Computed values

1. CsPbBrCl2 [P4/mmm]: DFT-PBEsol (remark: doubtful: the cell and its end members may not have kept one structure) mixing enthalpy with respect to Pm-3m CsPbBr3 and Pm-3m CsPbCl3 1.753 meV per atom
2. Cs2Pb2BrCl5 [I4/mmm]: DFT-PBEsol (remark: doubtful: the cell and its end members may not have kept one structure) mixing enthalpy with respect to Pm-3m CsPbBr3 and Pm-3m CsPbCl3 1.405 meV per atom